DFT results

r²SCAN predicts that monoclinic Cr1 Ga2 Ni2 in P2/m has a magnetic moment of 0.01 μB per atom.

r²SCAN predicts that tetragonal Be2 Cu1 Ga1 Te4 in I-4 has a volume of 24.8 Å³ per atom.